DFT results

[HSE06 hybrid DFT] ScGeSbTe₄ [P1, triclinic], neutral germanium-site vacancy (site 2 of 2), 28-atom simulation cell, with respect to the elemental phases (remark: doubtful: it includes the strain energy of another functional's geometry): E_f = 0.73 eV
[HSE06 hybrid DFT] CaSnS₂ (calcium tin sulfide) [P4/nmm, tetragonal], (001)-oriented surface, 11.4 Å slab: surface energy per unit area = 0.09 J/m^2